Calculated properties

ordered Cd₀.₆Zn₀.₄S [C2], phosphorus replacing sulfur (site 2 of 3), doped with 10% phosphorus | r2SCAN | lattice constant a 12.57 Å | b 5.697 Å | c 8.898 Å | average distance from the dopant site to its 4 nearest neighbors 2.410 Å | relative change in volume per atom 0.082 %
Ge₂PdSrZn [I4̄m2] | r2SCAN | lattice constant a 4.310 Å | c 10.64 Å | density 6.800 g/cm³ | mean distance to the closest neighbouring atom 2.708 Å | minimum nearest-neighbour distance 2.558 Å
Y3PtAuAgIn3 [P3] | r2SCAN | lattice constant a 7.850 Å | c 3.776 Å
N₆TiZr₅ [C2/m], hafnium replacing zirconium (site 1 of 3), sublattice concentration 1/15 | r2SCAN | lattice constant a 5.550 Å | b 9.621 Å | c 5.558 Å | average distance from the dopant site to its 6 nearest neighbors 2.242 Å | relative change in volume per atom -0.181 %
RhZn, (110) thin film, ~10 Å thick | PBEsol | lattice constant a 2.973 Å | b 4.204 Å | mean distance to the closest neighbouring atom 2.554 Å | vertical height h between the lowest and highest atoms 8.536 Å
ordered Sn₀.₃₇₅Ge₀.₆₂₅ [Pmm2], bismuth replacing tin (site 1 of 3), sublattice concentration 1/12 | r2SCAN | lattice constant a 4.294 Å | b 8.522 Å | c 6.056 Å | average distance from the dopant site to its 4 nearest neighbors 2.763 Å | relative change in volume per atom 1.567 %
FeNiSn₂V₂ [I4̄2d] | PBEsol | lattice constant a 5.759 Å | c 11.50 Å | density 7.905 g/cm³ | mean distance to the closest neighbouring atom 2.454 Å | minimum nearest-neighbour distance 2.439 Å
dihafnium nitride (Hf₂N) [Pnnm] | r2SCAN | lattice constant a 5.183 Å | b 5.491 Å | c 3.229 Å | density 13.41 g/cm³ | mean distance to the closest neighbouring atom 2.233 Å | minimum nearest-neighbour distance 2.233 Å